Relaxed structures from a DFT study of these cases:
- an O vacancy with added S near the interface of amorphous SiO2 on amorphous InGaZnO4
- an O vacancy near the interface of amorphous SiO2 on amorphous InGaZnO4

They can include metastable forms and reference structures, such as a clean host or a free molecule. Learned potentials proposed many of the starting structures, and made any amorphous part.

A periodic cell (Ga20In20O149SSi35Zn20, charge +3, net moment 1 μB), relaxed in r2SCAN:
245
Lattice="11 0 0 0 11 0 0 0 26.3236" pbc="T T T"
O 4.75 10.31 0.06
Si 9.409 10.197 0.182
O 7.743 10.171 0.298
O 6.728 1.928 0.441
Zn 0.399 5.825 0.549
O 1.62 7.451 0.5
Zn 8.779 2.166 0.587
O 4.625 3.719 0.63
O 10.018 0.64 0.665
O 2.073 2.458 0.747
O 1.994 10.349 0.691
Ga 6.248 0.204 0.792
In 5.397 5.839 0.89
O 9.465 6.073 0.944
O 6.422 7.757 1.237
O 10.064 9.078 1.163
In 0.976 0.871 1.641
In 8.562 7.683 1.731
Ga 1.059 8.715 1.841
Zn 2.932 3.836 1.971
O 0.977 4.681 2.094
O 9.072 3.057 2.255
Zn 5.091 8.944 2.415
O 6.001 10.712 2.541
O 4.31 5.51 2.618
O 2.999 8.73 2.674
Ga 10.705 3.539 2.863
O 0.125 7.504 3
O 0.764 10.236 3.086
O 5.918 2.742 3.25
O 0.638 2.005 3.428
O 3.235 0.657 3.469
Zn 7.805 2.376 3.516
Zn 3.672 7.125 3.606
O 8.218 8.474 3.604
Ga 5.387 4.44 3.744
Zn 0.754 5.854 3.737
O 6.934 5.486 3.819
O 3.108 3.537 3.946
Zn 7.447 10.188 3.869
Ga 2.43 10.036 3.993
In 5.144 1.041 4.135
O 8.588 0.714 4.225
O 5.242 8.149 4.239
O 10.354 4.456 4.455
In 10.657 0.453 4.706
Ga 2.422 1.991 4.686
O 2.391 6.206 4.69
Zn 6.909 7.309 4.75
In 10.024 8.047 4.703
In 8.36 4.815 5.192
O 6.225 10.742 5.355
O 1.686 0.496 5.512
O 2.746 8.984 5.507
O 7.332 2.948 5.598
Ga 2.992 4.706 5.61
O 4.892 4.654 5.595
O 8.605 6.812 5.729
O 10.548 9.677 5.777
O 4.236 1.917 6.011
O 0.233 6.826 6
Zn 5.002 9.203 5.974
O 1.708 3.383 6.186
Zn 10.688 3.468 6.191
Ga 2.01 7.372 6.29
In 7.941 0.973 6.415
O 10.108 1.648 6.369
Ga 5.693 3.186 6.574
O 6.149 7.787 6.897
O 3.193 6.088 7.125
Zn 5.179 6.15 7.12
O 9.315 4.591 7.169
In 1.973 10.275 7.213
Ga 9.998 6.423 7.374
Zn 9.975 9.524 7.63
O 8.119 10.231 7.551
O 6.094 1.619 7.673
O 4.202 9.999 7.655
Ga 4.419 0.843 7.764
O 6.37 4.562 7.803
Ga 1.913 2.715 7.912
O 1.695 8.333 7.902
Ga 7.428 8.552 8.01
O 3.524 3.651 8.276
O 9.156 7.825 8.26
O 2.642 1.114 8.369
Zn 10.287 1.322 8.427
O 8.472 1.982 8.416
Ga 8.07 3.826 8.515
O 0.298 10.669 8.476
O 0.399 5.813 8.56
O 0.392 2.956 8.89
In 2.083 6.855 9.295
Ga 6.797 1.331 9.426
S 3.515 4.398 9.658
Ga 10.73 4.526 9.672
O 6.75 8.938 9.703
O 4.936 0.609 9.757
Zn 5.736 4.637 9.781
O 8.915 4.937 9.797
In 4.657 9.397 9.825
O 6.868 3.145 9.988
O 4.014 7.33 10.004
Zn 0.817 9.676 10.141
O 3.099 3.29 10.688
O 6.375 6.136 10.768
O 7.568 0.576 10.895
In 3.188 1.102 10.924
O 1.151 7.921 10.853
O 2.754 10.064 10.887
O 10.217 10.443 10.913
In 8.287 9.583 11.043
O 0.355 4.967 11.347
Ga 8.109 5.837 11.269
O 9.734 2.554 11.405
Ga 4.936 6.91 11.594
O 8.991 7.375 11.734
Ga 10.539 0.981 11.879
O 1.302 1.683 11.927
In 7.716 2.478 11.878
Zn 1.616 3.677 11.968
O 4.882 8.702 12.128
O 5.706 2.581 12.397
In 0.196 6.966 12.371
O 7.902 4.54 12.598
Zn 10.035 4.028 12.702
In 2.79 9.101 12.886
O 3.594 1.11 13.036
O 4.521 5.691 12.962
O 7.705 9.561 13.075
O 2.268 7.006 13.296
O 9.969 0.185 13.498
Si 5.075 1.583 13.566
O 2.37 4.266 13.584
O 5.965 0.226 13.69
O 10.289 5.666 13.728
Zn 8.619 7.939 13.665
O 10.548 8.517 13.695
Ga 5.842 9.315 13.653
In 6.021 4.2 13.903
Si 3.091 5.68 13.873
O 1.407 10.411 13.867
Zn 7.935 0.257 14.081
In 1.804 1.724 14.113
O 8.218 2.18 14.126
O 10.844 2.76 14.059
Si 10.861 10.008 14.213
O 6.55 7.702 14.333
O 4.104 9.316 14.593
O 5.043 2.577 14.804
Si 9.527 2.639 15.02
Si 9.795 5.592 15.267
O 3.494 5.793 15.443
O 8.634 6.761 15.399
O 6.426 5.287 15.509
O 9.185 4.131 15.575
Si 6.964 6.766 15.598
O 10.38 10.09 15.768
O 2.055 2.098 16.037
O 9.839 1.639 16.245
O 0.033 5.91 16.209
Si 4.071 9.797 16.17
O 5.424 10.672 16.297
O 7.932 10.928 16.414
O 2.762 10.642 16.556
Si 9.548 0.115 16.706
O 4.412 3.836 17.032
Si 3.606 5.215 16.976
O 6.612 7.465 16.997
Si 2.466 1.113 17.229
O 4.217 8.578 17.191
Si 6.542 0.296 17.262
O 6.325 1.887 17.405
O 2.105 5.033 17.571
Si 0.613 5.636 17.682
Si 4.981 2.652 17.945
Si 5.266 7.574 17.903
O 4.453 6.192 17.962
O 3.8 1.545 18.052
O 9.908 10.871 18.242
O 1.266 1.022 18.302
O 0.652 7.098 18.368
O 10.61 4.662 18.508
O 6.547 10.601 18.718
Si 10.9 0.829 19.121
O 10.04 2.189 19.316
O 5.809 8.137 19.329
O 5.402 3.239 19.403
O 2.687 8.162 19.696
Si 10.339 3.7 19.78
Si 1.226 7.469 19.814
Si 5.947 9.667 19.895
O 4.433 10.044 20.345
O 3.142 4.114 20.371
O 0.246 0.157 20.537
O 0.242 8.514 20.556
O 0.667 3.59 20.68
Si 4.718 3.974 20.652
O 9.136 4.282 20.736
O 1.367 6.117 20.683
O 5.265 5.488 20.891
Si 3.405 8.942 20.925
Si 1.805 4.627 21.091
O 6.827 9.826 21.236
Si 0.671 9.851 21.372
O 2.254 9.754 21.721
O 4.112 7.797 21.857
O 4.947 3.127 22.018
Si 5.04 6.5 22.127
Si 8.831 4.093 22.309
O 6.515 7.028 22.51
O 7.512 3.217 22.572
O 1.987 4.631 22.692
Si 6.83 10.489 22.727
O 6.128 0.943 22.762
O 10.914 9.898 22.781
Si 6.098 2.53 22.971
O 10.147 3.472 23.012
O 8.933 8.162 22.996
O 8.403 10.747 23.066
O 8.589 5.517 23.164
Si 7.877 7.004 23.327
O 4.4 5.619 23.369
Si 9.496 9.631 23.443
O 6.158 9.532 23.829
Si 2.949 5.067 23.886
O 5.748 2.878 24.532
Si 10.576 3.432 24.571
O 2.311 6.359 24.652
O 0.752 2.348 24.811
O 2.983 3.74 24.855
O 7.553 7.036 24.943
O 2.889 9.082 25.019
O 9.777 9.715 25.028
O 3.002 0.943 25.15
O 10.881 4.919 25.184
O 9.146 3.121 25.332
Si 2.26 2.396 25.432
In 8.686 5.25 25.563
Si 2.761 7.562 25.626
In 6.074 8.541 25.554
Si 3.148 10.47 25.861
Si 5.91 3.222 26.099
O 4.325 7.248 26.061
O 6.842 4.58 26.298

A periodic cell (Ga20In20O149SSi35Zn20, charge +1, net moment 1 μB), relaxed in r2SCAN:
245
Lattice="11 0 0 0 11 0 0 0 26.3236" pbc="T T T"
O 4.769 10.263 0.037
Si 9.332 10.066 0.132
O 7.641 9.96 0.195
O 6.754 1.872 0.397
O 9.804 0.525 0.497
O 1.549 7.447 0.492
Zn 8.857 2.117 0.577
O 4.675 3.711 0.573
Zn 0.461 5.746 0.571
Ga 6.286 0.143 0.718
O 2.172 2.475 0.723
O 2.116 10.403 0.788
In 5.411 5.773 0.89
O 9.552 5.973 0.975
O 6.639 7.449 1.138
O 10.006 8.997 1.179
In 8.631 7.523 1.869
Ga 0.904 8.672 1.883
Zn 2.998 3.845 1.959
In 1.877 0.962 2.169
O 9.051 3.181 2.175
O 1.057 4.684 2.184
O 6.029 10.765 2.476
O 4.277 5.375 2.633
Zn 4.59 9.348 2.644
Ga 10.695 3.553 2.847
O 2.682 8.421 2.811
O 5.993 2.799 3.136
O 10.95 7.423 3.061
O 0.718 10.208 3.127
O 3.483 10.899 3.31
O 0.484 1.982 3.369
Zn 7.842 2.397 3.413
O 3.154 2.516 3.45
Ga 5.518 4.466 3.729
Zn 3.652 6.955 3.692
O 8.162 8.5 3.655
Zn 7.38 10.233 3.817
O 6.976 5.589 3.862
Zn 0.775 5.854 3.874
In 5.007 1.175 3.981
Ga 2.234 9.799 4.134
O 8.55 0.757 4.192
O 5.114 8.192 4.198
O 10.348 4.461 4.487
In 10.627 0.535 4.638
Zn 6.831 7.385 4.782
In 9.963 8.122 4.764
O 2.402 6.088 4.901
Ga 2.513 2.149 5.143
In 8.363 4.845 5.274
O 6.151 10.861 5.253
O 1.733 0.5 5.422
O 4.739 4.529 5.407
O 7.247 3.059 5.558
O 2.682 8.973 5.686
O 8.603 6.854 5.802
O 10.568 9.773 5.767
O 4.218 1.818 5.935
Zn 5.003 9.319 5.912
O 0.204 6.927 6.079
Ga 3.106 4.891 6.221
In 7.886 1.129 6.306
O 10.068 1.762 6.311
O 1.804 3.487 6.279
Zn 10.793 3.564 6.288
Ga 1.932 7.455 6.434
Ga 5.582 3.361 6.642
O 6.228 7.961 6.807
O 9.338 4.67 7.239
In 1.991 10.415 7.26
O 3.171 6.365 7.361
Ga 9.896 6.533 7.388
O 8.142 10.448 7.508
O 6.114 1.726 7.593
O 6.45 4.809 7.631
Zn 5.302 6.457 7.637
Zn 10.005 9.724 7.627
O 4.232 10.037 7.632
Ga 4.487 0.866 7.697
O 3.939 3.805 7.827
Ga 7.475 8.758 7.926
O 1.564 8.505 8.105
O 9.17 8.021 8.249
O 2.741 1.196 8.332
Zn 10.313 1.551 8.323
Ga 2.333 2.99 8.412
O 8.465 2.184 8.474
Ga 7.91 4.008 8.532
O 0.305 10.885 8.473
O 0.236 5.974 8.673
O 0.508 3.126 8.796
Ga 6.853 1.376 9.343
O 4.677 7.342 9.332
In 1.905 6.92 9.383
O 6.864 9.118 9.645
O 5.059 0.645 9.705
Zn 4.851 4.061 9.657
Ga 10.682 4.54 9.675
In 4.795 9.47 9.829
O 6.588 3.253 9.885
O 8.871 4.88 9.903
Zn 0.911 9.746 10.053
O 3.1 3.178 10.248
S 4.033 6.176 10.332
O 2.886 10.102 10.746
In 3.232 1.146 10.837
O 7.646 0.672 10.869
O 10.3 10.406 10.919
In 8.358 9.639 11.004
O 6.572 6.473 11.107
O 1.349 8.094 11.105
O 0.44 4.962 11.329
O 9.771 2.564 11.394
Ga 8.204 5.857 11.37
In 7.718 2.658 11.649
Zn 1.891 3.722 11.646
Ga 10.585 0.983 11.836
O 9.249 7.328 11.761
O 1.314 1.72 11.903
O 4.825 8.61 12.11
Ga 5.399 6.799 12.393
In 0.316 6.905 12.445
O 5.809 2.59 12.473
Zn 10.199 3.972 12.712
O 8.035 4.505 12.683
In 2.733 9.011 12.732
O 3.627 1.135 12.955
O 7.685 9.47 13.062
O 4.656 5.38 13.285
O 2.37 6.796 13.301
O 9.951 0.161 13.45
Si 5.088 1.548 13.53
O 2.377 4.074 13.484
O 5.995 0.196 13.611
Zn 8.778 7.973 13.591
Ga 5.791 9.345 13.584
O 10.394 5.607 13.789
O 10.658 8.505 13.78
O 1.445 10.425 13.761
Zn 7.966 0.295 13.897
Si 3.127 5.461 13.922
In 1.867 1.906 14.031
O 10.797 2.728 14.133
O 6.328 7.494 14.106
O 8.137 2.212 14.247
In 6.355 3.886 14.168
Si 10.926 10.042 14.19
O 4.093 9.297 14.534
O 5.041 2.412 14.864
Si 9.488 2.649 15.09
O 8.558 6.771 15.235
Si 9.765 5.599 15.264
O 3.306 5.628 15.519
Si 6.886 6.728 15.469
O 9.128 4.158 15.613
O 6.438 5.231 15.624
O 10.452 10.18 15.748
O 2.047 2.107 16.007
Si 4.044 9.775 16.104
O 9.778 1.671 16.339
O 10.927 5.943 16.292
O 5.436 10.588 16.281
O 7.947 10.866 16.445
O 2.744 10.639 16.461
Si 9.552 0.112 16.715
O 6.5 7.571 16.78
Si 3.537 5.147 17.046
O 4.361 3.78 17.099
O 4.103 8.555 17.145
Si 6.545 0.241 17.243
Si 2.453 1.088 17.166
O 6.312 1.837 17.372
O 2.046 5.023 17.691
Si 0.542 5.617 17.741
Si 5.214 7.583 17.799
O 4.457 6.172 17.913
O 3.791 1.457 18.021
Si 4.965 2.568 17.953
O 9.929 10.801 18.241
O 1.268 0.972 18.256
O 0.558 7.077 18.429
O 10.557 4.6 18.529
O 6.527 10.598 18.725
Si 10.933 0.749 19.113
O 5.817 8.119 19.21
O 10.072 2.102 19.332
O 5.399 3.122 19.416
O 2.648 8.133 19.687
Si 10.338 3.616 19.795
Si 1.202 7.424 19.85
Si 5.939 9.617 19.869
O 4.42 9.974 20.321
O 3.144 4.004 20.391
O 0.315 0.076 20.518
O 0.234 8.441 20.641
O 0.672 3.543 20.686
Si 4.723 3.868 20.666
O 9.116 4.158 20.729
O 1.4 6.051 20.662
O 5.257 5.389 20.869
Si 3.402 8.875 20.921
Si 1.82 4.566 21.104
O 6.803 9.731 21.221
Si 0.685 9.794 21.419
O 4.131 7.71 21.798
O 2.27 9.675 21.759
O 4.973 3.019 22.017
Si 5.062 6.419 22.1
Si 8.842 3.972 22.312
O 6.55 6.936 22.419
O 7.544 3.059 22.557
O 2.002 4.633 22.697
Si 6.804 10.351 22.744
O 6.112 0.816 22.78
O 10.9 9.883 22.806
O 8.968 8.049 22.857
Si 6.118 2.409 22.976
O 10.182 3.394 23.001
O 8.597 5.411 23.09
O 8.379 10.611 23.079
Si 7.912 6.901 23.245
O 4.426 5.567 23.356
Si 9.483 9.494 23.432
O 6.137 9.366 23.817
Si 2.974 5.033 23.905
O 5.763 2.803 24.51
Si 10.606 3.401 24.571
O 2.375 6.324 24.695
O 0.781 2.319 24.8
O 3.014 3.683 24.818
O 7.618 6.95 24.848
O 9.707 9.428 25.018
O 3.026 0.9 25.117
O 2.841 9.059 25.053
O 10.939 4.892 25.162
O 9.171 3.127 25.318
Si 2.282 2.345 25.425
In 8.726 5.233 25.595
In 6.195 8.449 25.627
Si 2.756 7.549 25.688
Si 3.166 10.446 25.875
Si 5.963 3.177 26.069
O 6.882 4.53 26.243
O 4.309 7.261 26.173

A periodic cell (Ga20In20O149SSi35Zn20, charge +2), relaxed in r2SCAN:
245
Lattice="11 0 0 0 11 0 0 0 26.3236" pbc="T T T"
Si 9.323 10.081 0.133
O 4.741 10.254 0.074
O 7.631 9.96 0.207
O 6.737 1.874 0.406
O 9.787 0.534 0.535
O 1.546 7.444 0.498
Zn 8.841 2.128 0.569
O 4.663 3.714 0.581
Zn 0.444 5.755 0.567
Ga 6.273 0.142 0.719
O 2.159 2.472 0.73
O 2.081 10.384 0.796
In 5.399 5.777 0.877
O 9.532 5.982 0.976
O 6.61 7.465 1.146
O 10.005 9.005 1.172
In 8.608 7.548 1.837
Zn 2.999 3.844 1.948
Ga 0.908 8.694 1.86
In 1.859 0.963 2.166
O 9.057 3.181 2.179
O 1.053 4.687 2.183
O 6.022 10.777 2.485
O 4.278 5.385 2.636
Zn 4.582 9.36 2.63
O 2.694 8.433 2.81
Ga 10.697 3.558 2.85
O 10.971 7.44 3.056
O 0.713 10.216 3.137
O 5.997 2.803 3.153
O 3.471 10.914 3.312
O 0.498 1.998 3.398
Zn 7.841 2.392 3.396
O 3.162 2.534 3.459
O 8.16 8.51 3.642
Ga 5.51 4.471 3.73
Zn 3.656 6.964 3.688
Zn 0.785 5.865 3.849
Zn 7.375 10.242 3.816
O 6.968 5.592 3.872
In 4.998 1.183 3.983
Ga 2.233 9.8 4.131
O 8.543 0.767 4.202
O 5.114 8.208 4.208
O 10.345 4.472 4.49
In 10.622 0.542 4.642
In 9.965 8.127 4.742
Zn 6.832 7.396 4.767
O 2.398 6.098 4.9
Ga 2.501 2.153 5.139
In 8.361 4.851 5.266
O 6.149 10.874 5.261
O 1.725 0.506 5.439
O 4.735 4.537 5.411
O 7.239 3.076 5.583
O 2.673 8.985 5.692
O 8.601 6.864 5.79
O 10.538 9.78 5.761
O 4.206 1.821 5.942
Zn 5.007 9.331 5.916
O 0.201 6.949 6.079
Ga 3.099 4.896 6.213
In 7.877 1.142 6.309
O 10.062 1.769 6.316
O 1.798 3.492 6.284
Zn 10.784 3.572 6.284
Ga 1.931 7.46 6.431
Ga 5.574 3.372 6.649
O 6.227 7.976 6.821
O 9.326 4.683 7.235
In 1.991 10.419 7.264
O 3.176 6.371 7.353
Ga 9.886 6.547 7.374
O 8.13 10.466 7.524
O 6.103 1.737 7.603
Zn 5.285 6.472 7.624
Zn 9.994 9.736 7.618
O 4.231 10.045 7.641
Ga 4.479 0.875 7.697
O 6.426 4.825 7.651
O 3.929 3.812 7.829
Ga 7.47 8.773 7.937
O 1.569 8.511 8.111
O 9.165 8.032 8.244
O 2.734 1.201 8.344
Zn 10.304 1.559 8.322
Ga 2.323 2.998 8.403
O 8.457 2.2 8.473
Ga 7.896 4.021 8.534
O 0.299 10.889 8.468
O 0.232 5.977 8.654
O 0.5 3.135 8.793
Ga 6.847 1.393 9.347
O 4.66 7.376 9.32
In 1.883 6.925 9.387
O 5.05 0.649 9.714
Zn 4.844 4.073 9.659
Ga 10.665 4.551 9.663
O 6.864 9.127 9.659
In 4.797 9.488 9.846
O 6.581 3.265 9.892
O 8.86 4.91 9.887
Zn 0.89 9.755 10.051
O 3.087 3.191 10.242
S 4.023 6.213 10.313
O 2.876 10.107 10.736
In 3.212 1.156 10.826
O 7.636 0.68 10.867
O 10.279 10.426 10.906
In 8.345 9.655 11.03
O 6.543 6.479 11.094
O 1.326 8.108 11.098
O 0.427 4.985 11.311
O 9.755 2.582 11.373
Ga 8.18 5.874 11.357
Zn 1.867 3.731 11.633
In 7.704 2.656 11.672
O 9.215 7.359 11.746
Ga 10.56 1.002 11.838
O 1.295 1.728 11.882
O 4.811 8.625 12.095
Ga 5.392 6.813 12.4
In 0.292 6.923 12.44
O 5.783 2.603 12.461
Zn 10.176 3.995 12.696
O 8.019 4.524 12.666
In 2.718 9.017 12.732
O 3.604 1.144 12.937
O 7.666 9.479 13.072
O 4.629 5.39 13.264
O 2.351 6.815 13.284
O 9.923 0.166 13.438
Si 5.065 1.556 13.515
O 2.351 4.09 13.466
O 5.975 0.206 13.589
Zn 8.756 7.977 13.596
Ga 5.768 9.357 13.584
O 1.421 10.426 13.728
O 10.367 5.628 13.775
O 10.634 8.514 13.767
Si 3.104 5.476 13.911
Zn 7.938 0.289 13.963
In 1.852 1.929 14.019
O 10.775 2.736 14.101
O 6.303 7.503 14.094
O 8.118 2.225 14.212
In 6.324 3.893 14.167
Si 10.905 10.051 14.175
O 4.067 9.302 14.518
O 5.012 2.415 14.851
Si 9.469 2.661 15.065
O 8.531 6.781 15.225
Si 9.743 5.611 15.256
O 3.284 5.635 15.505
Si 6.859 6.738 15.464
O 9.103 4.167 15.584
O 6.412 5.242 15.612
O 10.435 10.192 15.732
O 2.018 2.119 15.992
Si 4.018 9.783 16.093
O 9.756 1.683 16.31
O 10.902 5.947 16.285
O 5.417 10.589 16.253
O 2.72 10.654 16.432
O 7.922 10.887 16.395
Si 9.53 0.125 16.696
O 6.469 7.587 16.765
Si 3.512 5.151 17.035
O 4.341 3.786 17.084
O 4.076 8.568 17.137
Si 6.521 0.245 17.224
Si 2.422 1.097 17.152
O 6.281 1.838 17.36
O 2.021 5.021 17.674
Si 0.518 5.619 17.738
Si 5.186 7.592 17.793
Si 4.937 2.574 17.947
O 4.431 6.181 17.897
O 3.759 1.464 18.008
O 1.229 0.972 18.229
O 9.886 10.816 18.224
O 0.54 7.076 18.427
O 10.533 4.601 18.522
O 6.515 10.588 18.698
Si 10.9 0.754 19.1
O 5.796 8.121 19.201
O 10.043 2.108 19.324
O 5.373 3.127 19.408
O 2.631 8.128 19.684
Si 10.315 3.62 19.792
Si 1.183 7.422 19.85
Si 5.919 9.621 19.857
O 4.398 9.98 20.299
O 3.125 4.008 20.391
O 0.288 0.072 20.498
O 0.215 8.44 20.639
O 0.653 3.541 20.677
Si 4.705 3.877 20.662
O 9.1 4.167 20.733
O 1.377 6.05 20.665
O 5.237 5.4 20.861
Si 3.384 8.883 20.911
Si 1.798 4.564 21.103
O 6.777 9.741 21.213
Si 0.665 9.798 21.407
O 2.251 9.685 21.745
O 4.119 7.725 21.795
O 4.962 3.034 22.015
Si 5.042 6.428 22.095
Si 8.828 3.979 22.314
O 6.531 6.939 22.428
O 7.532 3.066 22.566
O 1.978 4.622 22.699
Si 6.781 10.361 22.737
O 6.09 0.826 22.777
O 10.881 9.895 22.795
O 8.95 8.058 22.869
Si 6.103 2.418 22.974
O 10.17 3.402 23.002
O 8.583 5.417 23.103
O 8.356 10.62 23.071
Si 7.894 6.907 23.249
O 4.401 5.572 23.349
Si 9.466 9.51 23.425
O 6.114 9.384 23.82
Si 2.956 5.027 23.9
O 5.747 2.806 24.513
Si 10.592 3.402 24.57
O 2.355 6.314 24.7
O 0.762 2.317 24.812
O 3 3.679 24.822
O 7.6 6.957 24.856
O 9.697 9.463 25.014
O 3.006 0.893 25.137
O 2.826 9.055 25.057
O 10.922 4.89 25.171
O 9.152 3.13 25.314
Si 2.266 2.343 25.427
In 8.713 5.237 25.586
In 6.177 8.452 25.616
Si 2.744 7.541 25.682
Si 3.143 10.436 25.885
Si 5.949 3.178 26.07
O 4.3 7.257 26.162
O 6.872 4.53 26.252

A periodic cell (Ga20In20O149SSi35Zn20, charge +4), relaxed in r2SCAN:
245
Lattice="11 0 0 0 11 0 0 0 26.3236" pbc="T T T"
Si 9.305 10.157 0.14
O 4.709 10.295 0.054
O 7.644 10.126 0.224
O 6.669 1.907 0.451
Zn 0.385 5.746 0.523
O 1.549 7.45 0.54
O 9.909 0.592 0.638
Zn 8.718 2.16 0.59
O 4.57 3.71 0.625
O 1.935 10.337 0.692
Ga 6.186 0.187 0.778
O 2.042 2.423 0.75
In 5.339 5.802 0.865
O 9.451 6.038 0.906
O 9.947 9.055 1.165
O 6.446 7.686 1.262
In 0.87 0.85 1.593
In 8.561 7.551 1.841
Ga 0.797 8.697 1.769
Zn 2.876 3.749 2.024
O 0.933 4.666 2.108
O 8.995 3.123 2.209
Zn 5.243 8.858 2.468
O 6.041 10.689 2.543
O 3.246 8.68 2.602
O 4.394 5.479 2.672
Ga 10.623 3.549 2.88
O 10.978 7.471 2.997
O 0.817 10.149 3.067
O 5.893 2.746 3.216
O 0.468 1.945 3.311
Zn 7.826 2.42 3.525
O 3.26 0.612 3.635
Zn 3.756 7.092 3.626
Zn 0.71 5.844 3.746
O 8.202 8.444 3.654
Ga 5.515 4.465 3.772
Ga 2.545 9.903 3.8
Zn 7.509 10.191 3.87
O 2.935 3.532 3.99
O 7.052 5.48 3.957
In 5.22 1.019 4.115
O 8.615 0.714 4.205
O 5.293 8.128 4.354
O 10.306 4.464 4.487
O 2.37 6.265 4.646
In 10.686 0.534 4.733
In 10.019 8.091 4.763
Ga 2.605 1.979 4.886
Zn 6.931 7.287 4.89
O 6.271 10.745 5.374
O 7.339 2.869 5.482
In 8.306 4.824 5.521
O 2.678 9.063 5.461
O 4.871 4.623 5.563
Ga 2.999 4.784 5.578
O 1.565 0.774 5.736
O 10.522 9.758 5.799
O 8.634 6.882 5.862
O 4.25 1.929 6.008
O 0.261 6.895 6.02
Zn 5.053 9.216 6.032
Zn 10.768 3.52 6.196
Ga 2.031 7.431 6.275
In 7.95 0.997 6.41
O 10.035 1.734 6.38
O 1.776 3.542 6.362
Ga 5.774 3.266 6.542
O 3.182 6.144 7.097
O 6.124 7.803 7.053
In 1.969 10.339 7.157
O 9.524 4.652 7.3
O 6.794 4.678 7.369
Ga 10.057 6.513 7.419
Zn 5.199 6.132 7.487
O 6.101 1.724 7.649
O 4.152 10.115 7.613
O 8.106 10.304 7.636
Zn 9.995 9.643 7.675
Ga 4.438 0.939 7.756
O 1.7 8.423 7.899
Ga 1.912 2.94 8.089
Ga 7.475 8.574 8.063
O 9.229 7.931 8.325
Zn 10.267 1.432 8.405
O 2.778 1.403 8.537
O 8.444 2.091 8.477
O 0.354 10.796 8.48
Ga 7.941 3.925 8.639
O 4.597 4.407 8.593
O 0.427 5.966 8.671
O 0.336 3.006 8.992
S 3.227 4.427 9.258
In 2.129 6.991 9.319
Ga 6.823 1.386 9.403
Ga 10.676 4.617 9.646
O 5.026 0.627 9.742
O 4.117 7.412 9.824
O 6.793 8.903 9.771
In 4.713 9.475 9.805
O 8.878 4.958 9.884
O 6.742 3.198 10.034
Zn 0.902 9.759 10.115
O 3.455 3.54 10.619
In 3.205 1.184 10.818
O 2.814 10.15 10.801
O 7.619 0.587 10.859
O 6.287 5.896 10.871
O 10.287 10.433 10.934
O 1.308 8.04 10.991
In 8.345 9.602 11.044
Zn 5.417 4.148 11.231
O 0.386 5.017 11.325
Ga 8.046 5.811 11.348
O 9.829 2.544 11.431
Ga 4.927 6.945 11.463
Zn 1.748 3.766 11.749
O 8.976 7.345 11.742
O 1.375 1.793 11.843
In 7.832 2.466 11.779
Ga 10.649 0.978 11.88
O 4.842 8.706 12.058
In 0.188 6.992 12.373
O 5.854 2.686 12.495
O 4.323 5.647 12.648
Zn 10.141 4.046 12.686
O 8.029 4.458 12.667
In 2.725 9.037 12.788
O 3.642 1.324 12.952
O 7.701 9.551 13.054
O 2.192 6.958 13.353
O 5.976 0.226 13.538
O 9.963 0.237 13.489
Si 5.128 1.604 13.543
O 2.352 4.18 13.509
Ga 5.81 9.306 13.581
O 10.305 5.68 13.743
Zn 8.61 7.941 13.654
O 10.512 8.551 13.674
O 1.405 10.412 13.716
Si 3.089 5.625 13.773
Zn 7.935 0.205 14.084
In 1.931 2.03 14.072
O 10.877 2.799 14.089
O 8.233 2.16 14.229
Si 10.886 10.042 14.166
O 6.515 7.682 14.255
In 6.755 3.745 14.5
O 4.094 9.341 14.509
O 5.214 2.423 14.899
Si 9.608 2.626 15.065
Si 9.769 5.607 15.258
O 3.532 5.689 15.331
O 8.592 6.755 15.373
O 9.089 4.13 15.522
O 6.351 5.338 15.563
Si 6.918 6.811 15.563
O 10.432 10.132 15.735
O 2.065 2.164 16.037
Si 4.068 9.821 16.089
O 10.982 5.842 16.234
O 5.458 10.654 16.223
O 9.884 1.656 16.302
O 2.771 10.694 16.442
O 7.96 10.942 16.384
Si 9.581 0.106 16.704
Si 3.63 5.184 16.892
O 6.568 7.57 16.926
O 4.449 3.811 17.017
O 4.163 8.616 17.137
Si 6.547 0.274 17.233
Si 2.464 1.123 17.187
O 6.338 1.871 17.403
O 2.125 5.01 17.488
Si 0.633 5.591 17.684
Si 5.218 7.613 17.843
O 4.451 6.206 17.852
O 3.802 1.515 18.028
Si 4.978 2.624 17.954
O 9.915 10.834 18.237
O 1.261 0.991 18.252
O 0.67 7.061 18.346
O 10.652 4.61 18.526
O 6.523 10.574 18.682
Si 10.916 0.795 19.11
O 10.052 2.151 19.313
O 5.757 8.132 19.285
O 5.38 3.203 19.415
O 2.682 8.142 19.686
Si 10.338 3.658 19.799
Si 1.226 7.441 19.798
Si 5.917 9.652 19.874
O 4.408 10.034 20.339
O 3.1 4.044 20.376
O 0.273 0.124 20.518
O 0.234 8.479 20.538
O 0.638 3.557 20.735
Si 4.677 3.929 20.663
O 9.11 4.234 20.728
O 1.365 6.081 20.652
O 5.195 5.452 20.894
Si 3.39 8.921 20.922
Si 1.784 4.599 21.105
O 6.8 9.806 21.214
Si 0.658 9.812 21.365
O 2.236 9.713 21.732
O 4.094 7.777 21.854
O 4.911 3.088 22.03
Si 5.005 6.472 22.128
Si 8.797 4.045 22.302
O 6.496 6.98 22.47
O 7.477 3.171 22.563
O 1.966 4.66 22.704
Si 6.79 10.443 22.721
O 6.09 0.899 22.781
O 10.875 9.865 22.76
Si 6.065 2.488 22.977
O 10.11 3.42 23.01
O 8.907 8.11 22.977
O 8.363 10.696 23.069
O 8.553 5.469 23.163
Si 7.841 6.962 23.308
O 4.373 5.618 23.398
Si 9.461 9.58 23.423
O 6.117 9.464 23.806
Si 2.926 5.052 23.913
O 5.715 2.853 24.536
Si 10.534 3.388 24.567
O 2.294 6.309 24.747
O 0.709 2.307 24.831
O 2.949 3.7 24.845
O 7.504 6.997 24.923
O 2.838 9.053 25.043
O 9.737 9.644 25.017
O 2.966 0.914 25.15
O 10.846 4.879 25.168
O 9.099 3.092 25.324
Si 2.225 2.364 25.434
In 8.642 5.218 25.54
In 6.076 8.526 25.567
Si 2.724 7.551 25.683
Si 3.104 10.447 25.87
Si 5.861 3.201 26.101
O 4.295 7.261 26.118
O 6.802 4.554 26.306
